Computed values

r²SCAN with semicore states gives an O atom (bonded to 1 In, 1 Ga and 1 Zn at 1.82 to 2.17 Å) in In-Ga-Zn oxide (amorphous, 1:3:2 metal atomic ratio) (defect-free, quenched sample 2) (remark: such values missed their lab check; a learned potential made the glass) a C_Q(¹⁷O) of 4.95 MHz.

LAK on r²SCAN geometries predicts that an O atom (bonded to 1 In and 3 Zn at 1.89 to 2.20 Å) in indium zinc oxide (amorphous, 1 In per 2 Zn) (defect-free, quenched sample 2) (remark: such values missed their lab check; a learned potential made the glass) has a C_Q(¹⁷O) of -2.07 MHz.

r²SCAN predicts that an O atom (bonded to 1 Ga and 2 Zn; 3.36 Å from the defect) at interstitial H (charge -1; as a hydroxyl; nearest metals Ga at 2.5 Å, Zn at 2.7 Å, In at 3.0 Å, In at 3.2 Å and Zn at 3.6 Å) in a-InGaZnO4 (remark: such values missed their lab check; a learned potential made the glass; metals trap two of the electrons, and in HSE06 such forms are almost never as stable as charge +1; includes a lasting rearrangement of the glass) has a C_Q(¹⁷O) of -2.95 MHz and a quadrupolar asymmetry parameter η_Q of 0.26.

HSE06 on r²SCAN geometries predicts that an O atom (bonded to 1 In, 1 Ga and 1 Zn at 1.82 to 2.10 Å) in In-Ga-Zn oxide (amorphous, 3:1:1 metal atomic ratio) (defect-free, quenched sample 3) (remark: such values missed their lab check; a learned potential made the glass; the sign means little, as η is near 1) has a C_Q(¹⁷O) of 4.05 MHz.

LAK on r²SCAN geometries predicts that an O atom (bonded to 2 Ga and 1 Zn; 2.78 Å from the defect) at interstitial H (charge +1; as a hydroxyl; nearest metals Zn at 2.3 Å, Ga at 2.4 Å, Zn at 2.6 Å, Zn at 2.8 Å and Ga at 3.1 Å) in gallium zinc oxide (amorphous, 2 Ga per 1 Zn) (remark: such values missed their lab check; a learned potential made the glass) has a C_Q(¹⁷O) of 4.81 MHz.

r²SCAN gives an O atom (bonded to 2 In and 2 Zn; 3.03 Å from the defect) at an O vacancy (charge 0; the missing O was bonded to 4 In; nearest metals In at 1.7 Å, In at 1.9 Å, In at 2.4 Å, In at 2.7 Å and In at 3.5 Å) in In-Ga-Zn oxide (amorphous, 4:1:1 metal atomic ratio) (remark: such values missed their lab check; a learned potential made the glass; the sign means little, as η is near 1) a C_Q(¹⁷O) of 3.77 MHz and a quadrupolar asymmetry parameter η_Q of 0.92.

LAK on r²SCAN geometries gives an O atom (bonded to 1 In and 2 Ga at 1.89 to 2.03 Å) in amorphous In-Ga oxide (In:Ga = 1:1) (defect-free, quenched sample 3) (remark: such values missed their lab check; a learned potential made the glass) a C_Q(¹⁷O) of 5.89 MHz.

HSE06 on r²SCAN geometries predicts that an O atom (bonded to 3 In; 3.66 Å from the defect) at an O vacancy holding one H (charge -1; as H on metal; the missing O was bonded to 3 In and 1 Zn; nearest metals In at 1.9 Å, Zn at 2.3 Å, In at 2.3 Å, In at 2.5 Å and In at 3.7 Å) in In-Ga-Zn oxide (amorphous, 5:1:3 metal atomic ratio) (remark: such values missed their lab check; a learned potential made the glass; it may ionize in a larger cell; metals trap two of the electrons, and in HSE06 such forms are almost never as stable as charge +1) has a C_Q(¹⁷O) of 6.32 MHz.

LAK on r²SCAN geometries predicts that an O atom (bonded to 1 In, 1 Ga and 2 Zn; 2.95 Å from the defect) at interstitial H (charge +1; as a hydroxyl; nearest metals Zn at 2.5 Å, Zn at 2.6 Å, In at 2.7 Å, In at 3.0 Å and Zn at 3.3 Å) in In-Ga-Zn oxide (amorphous, 5:1:6 metal atomic ratio) (remark: such values missed their lab check; a learned potential made the glass) has a C_Q(¹⁷O) of -1.21 MHz.

LAK on r²SCAN geometries gives an O atom (bonded to 1 In and 2 Ga; 1.79 Å from the defect) at an O vacancy (charge +2; the missing O was bonded to 1 In and 2 Ga; nearest metals In at 1.8 Å, Ga at 1.9 Å, Ga at 2.2 Å, Ga at 3.5 Å and Zn at 3.7 Å) in In-Ga-Zn oxide (amorphous, 1:2:1 metal atomic ratio) (remark: such values missed their lab check; a learned potential made the glass; includes a lasting rearrangement of the glass) a C_Q(¹⁷O) of 5.22 MHz.

LAK on r²SCAN geometries gives an O atom (bonded to 3 In; 3.30 Å from the defect) at an O vacancy (charge +2; the missing O was bonded to 4 In; nearest metals In at 2.2 Å, In at 2.5 Å, In at 2.9 Å, In at 3.0 Å and In at 3.6 Å) in a-In2O3 (remark: such values missed their lab check; a learned potential made the glass) a C_Q(¹⁷O) of 5.37 MHz.

LAK on r²SCAN geometries gives an O atom (bonded to 2 In and 2 Ga at 1.91 to 2.28 Å) in amorphous In-Ga oxide (In:Ga = 1:2) (defect-free, quenched sample 2) (remark: such values missed their lab check; a learned potential made the glass) a C_Q(¹⁷O) of 2.12 MHz.

LAK on r²SCAN geometries gives an O atom (bonded to 2 In and 1 Ga; 2.63 Å from the defect) at interstitial H (charge -1; as H on metal; nearest metals Ga at 1.5 Å, Ga at 2.6 Å, Ga at 2.9 Å, In at 2.9 Å and In at 3.3 Å) in indium gallium oxide (amorphous, 2 In per 1 Ga) (remark: such values missed their lab check; a learned potential made the glass; usually not the lowest form at this charge; includes a lasting rearrangement of the glass) a C_Q(¹⁷O) of 2.93 MHz.

r²SCAN predicts that an O atom (bonded to 4 In; 3.46 Å from the defect) at interstitial H (charge -1; as H on metal; nearest metals In at 1.9 Å, In at 1.9 Å, In at 2.1 Å, In at 3.0 Å and In at 3.2 Å) in amorphous In-Zn oxide (In:Zn = 5:1) (remark: such values missed their lab check; a learned potential made the glass; usually not the lowest form at this charge) has a C_Q(¹⁷O) of -3.10 MHz and a quadrupolar asymmetry parameter η_Q of 0.87.

HSE06 on r²SCAN geometries gives an O atom (neighbours Zn at 1.93 Å (which has 4 O), Zn at 1.99 Å (4 O), Zn at 2.00 Å (4 O), In at 2.14 Å (5 O); 2.71 Å from the defect) at interstitial H (charge -1; as H on metal; nearest metals Zn at 1.8 Å, In at 1.9 Å, Zn at 3.0 Å, Zn at 3.1 Å and In at 3.2 Å) in amorphous In-Ga-Zn oxide (In:Ga:Zn = 4:2:3) (remark: such values missed their lab check; a learned potential made the glass; usually not the lowest form at this charge) a C_Q(¹⁷O) of 1.64 MHz and a quadrupolar asymmetry parameter η_Q of 0.78.

HSE06 on r²SCAN geometries gives an O atom (bonded to 4 In; 2.35 Å from the defect) at interstitial H (charge -1; as H on metal; nearest metals In at 1.8 Å, In at 2.0 Å, Ga at 2.8 Å, In at 3.0 Å and Ga at 3.1 Å) in indium gallium oxide (amorphous, 3 In per 1 Ga) (remark: such values missed their lab check; a learned potential made the glass; usually not the lowest form at this charge; the sign means little, as η is near 1) a C_Q(¹⁷O) of 3.15 MHz.

r²SCAN with semicore states gives an O atom (bonded to 2 Ga and 1 Zn at 1.81 to 1.99 Å) in amorphous Ga-Zn oxide (Ga:Zn = 1:1) (defect-free, quenched sample 2) (remark: such values missed their lab check; a learned potential made the glass) a C_Q(¹⁷O) of 6.09 MHz.

HSE06 on r²SCAN geometries gives an O atom (bonded to 4 Zn; 3.91 Å from the defect) at an O vacancy (charge +2; the missing O was bonded to 4 Zn; nearest metals Zn at 2.0 Å, Zn at 2.1 Å, Zn at 2.2 Å, Zn at 2.8 Å and Zn at 3.3 Å) in In-Ga-Zn oxide (amorphous, 1:1:4 metal atomic ratio) (remark: such values missed their lab check; a learned potential made the glass; the sign means little, as η is near 1) a C_Q(¹⁷O) of -2.84 MHz.

HSE06 on r²SCAN geometries gives an O atom (bonded to 1 In and 2 Zn at 1.91 to 2.14 Å) in In-Ga-Zn oxide (amorphous, 1:1:2 metal atomic ratio) (defect-free, quenched sample 4) (remark: such values missed their lab check; a learned potential made the glass) a C_Q(¹⁷O) of 2.98 MHz.

HSE06 on r²SCAN geometries predicts that an O atom (bonded to 2 In and 1 Ga at 1.85 to 2.14 Å) in In-Ga-Zn oxide (amorphous, 2:1:3 metal atomic ratio) (defect-free, quenched sample 2) (remark: such values missed their lab check; a learned potential made the glass) has a C_Q(¹⁷O) of 4.71 MHz.

HSE06 on r²SCAN geometries predicts that an O atom (bonded to 3 In and 1 Ga; 3.99 Å from the defect) at interstitial H (charge +1; as a hydroxyl; nearest metals In at 2.6 Å, In at 2.8 Å, In at 2.9 Å, In at 3.0 Å and Ga at 3.1 Å) in In-Ga-Zn oxide (amorphous, 2:2:1 metal atomic ratio) (remark: such values missed their lab check; a learned potential made the glass) has a C_Q(¹⁷O) of -3.69 MHz.

HSE06 on r²SCAN geometries gives an O atom (bonded to 1 In, 1 Ga and 1 Zn; 2.66 Å from the defect) at interstitial H (charge +1; as a hydroxyl; nearest metals Ga at 2.4 Å, In at 2.6 Å, In at 2.6 Å, Zn at 2.7 Å and Zn at 2.9 Å) in amorphous In-Ga-Zn oxide (In:Ga:Zn = 1:3:6) (remark: such values missed their lab check; a learned potential made the glass) a C_Q(¹⁷O) of 5.30 MHz.

HSE06 on r²SCAN geometries predicts that an O atom (bonded to 3 Ga; 2.87 Å from the defect) at an O vacancy (charge +2; the missing O was bonded to 3 Ga and 1 Zn; nearest metals Ga at 1.9 Å, Zn at 2.4 Å, Ga at 2.4 Å, Ga at 2.5 Å and Ga at 3.2 Å) in gallium zinc oxide (amorphous, 5 Ga per 1 Zn) (remark: such values missed their lab check; a learned potential made the glass) has a C_Q(¹⁷O) of 4.72 MHz.

r²SCAN gives an O atom (bonded to 1 In, 1 Ga and 1 Zn at 1.88 to 2.09 Å) in In-Ga-Zn oxide (amorphous, 2:1:1 metal atomic ratio) (defect-free, quenched sample 5) (remark: such values missed their lab check; a learned potential made the glass) a C_Q(¹⁷O) of 5.41 MHz and a quadrupolar asymmetry parameter η_Q of 0.07.

LAK on r²SCAN geometries predicts that an O atom (bonded to 3 In and 1 Zn; 2.89 Å from the defect) at an O vacancy holding two H (charge +2; as one H on metal and a hydroxyl; the missing O was bonded to 1 In and 3 Zn; nearest metals Zn at 1.9 Å, Zn at 2.2 Å, In at 2.3 Å, Zn at 2.8 Å and Zn at 3.1 Å) in amorphous In-Zn oxide (In:Zn = 1:5) (remark: such values missed their lab check; a learned potential made the glass) has a C_Q(¹⁷O) of 2.87 MHz.

LAK on r²SCAN geometries predicts that an O atom (bonded to 4 Ga; 3.86 Å from the defect) at interstitial H (charge +1; as a hydroxyl; nearest metals Ga at 2.3 Å, Ga at 2.3 Å, Ga at 2.8 Å, Ga at 2.8 Å and Ga at 3.2 Å) in amorphous Ga2O3 (remark: such values missed their lab check; a learned potential made the glass) has a C_Q(¹⁷O) of -2.92 MHz.

r²SCAN with semicore states predicts that an O atom (bonded to 1 Ga and 2 Zn at 1.78 to 1.93 Å) in gallium zinc oxide (amorphous, 1 Ga per 2 Zn) (defect-free, quenched sample 2) (remark: such values missed their lab check; a learned potential made the glass) has a C_Q(¹⁷O) of 5.13 MHz.